Crystal; Space group; System; Theory; Remark; ΔEf [eV]
Sr₂AgCu₃Sb₄; P-4m2; neutral vacant Cu site (Va_Cu) (4-fold site), 30-atom cell, from the pure elements; TM; doubtful: it includes the strain energy of another functional's geometry; 0.39